Computed values

r2SCAN with spin-orbit coupling run on ZnMg13Ge14Sb27P [P1] finished: r²SCAN spin-splitting energy ΔE at the CBM = 0.000 meV, r2SCAN k-linear spin-splitting coefficient at the CBM = 0.22 eV Å, r2SCAN Rashba fraction of the CBM spin texture = 42 %, proportion of conduction band edge spin polarization along one axis, r2SCAN meta-GGA = 59 %, overall single-axis fraction of the CBM spin texture (r2SCAN) = 59 %, valence-band-edge valley splitting calculated with r²SCAN = 0.000 meV
r2SCAN with spin-orbit coupling run on ZnCd2Li6Si3Se12 [Pmn2_1] finished: r²SCAN spin-splitting energy ΔE at the CBM = 0.000 meV, r2SCAN k-linear spin-splitting coefficient at the CBM = 0.10 eV Å, r2SCAN Rashba fraction of the CBM spin texture = 61 %, proportion of conduction band edge spin polarization along one axis, r2SCAN meta-GGA = 99 %, overall single-axis fraction of the CBM spin texture (r2SCAN) = 99 %, valence-band-edge valley splitting calculated with r²SCAN = 0.000 meV
r2SCAN with spin-orbit coupling run on AgLiKAsSe2S2 [C2] finished: r²SCAN spin-splitting energy ΔE at the CBM = 0.000 meV, r2SCAN k-linear spin-splitting coefficient at the CBM = 0.10 eV Å, r2SCAN Rashba fraction of the CBM spin texture = 55 %, proportion of conduction band edge spin polarization along one axis, r2SCAN meta-GGA = 99 %, overall single-axis fraction of the CBM spin texture (r2SCAN) = 99 %, valence-band-edge valley splitting calculated with r²SCAN = 0.000 meV